Simulation summary

According to CHGNet 0.3.0 (machine-learned potential), Sr2HfMnO6 [P4/mmm] (remark: not the ground state) has a lowest Γ-point phonon frequency excluding acoustic modes (imaginary reported as negative) of -51.35 cm-1. According to DFT (LDA), MoS2Se2Sn [P-6m2] (+3% biaxial strain parallel to (0001), zero out-of-plane strain) has a lowest Γ-point phonon frequency excluding acoustic modes (imaginary reported as negative) of -32.79 cm-1. At the rSCAN level, wurtzite GaAs [P63mc] shows a lowest Γ-point phonon frequency excluding acoustic modes (imaginary reported as negative) of 60.60 cm-1. At the SevenNet-0 (machine-learned potential) level, ordered Hf0.25Zr0.75O2 [P2] shows a lowest Γ-point phonon frequency excluding acoustic modes (imaginary reported as negative) of 104.8 cm-1. According to DFT-PBEsol, YSc2N3 [Immm] (-0.5% uniaxial strain along [100]) has a lowest Γ-point phonon frequency excluding acoustic modes (imaginary reported as negative) of 157.7 cm-1. At the DFT-PBEsol level, GaIn2P3 [Imm2] (-2.4% uniaxial deformation along [001]) shows a lowest Γ-point phonon frequency excluding acoustic modes (imaginary reported as negative) of 66.03 cm-1. According to DFT-PBEsol, ordered Si0.5Ge0.5 [Imm2] (-1.5% equibiaxial strain in (100)) has a lowest Γ-point phonon frequency excluding acoustic modes (imaginary reported as negative) of 93.44 cm-1. At the DFT-PBE level, CdMgTe3Zn [P3m1] (+0.5% equibiaxial strain in (0001)) shows a lowest Γ-point phonon frequency excluding acoustic modes (imaginary reported as negative) of 29.17 cm-1.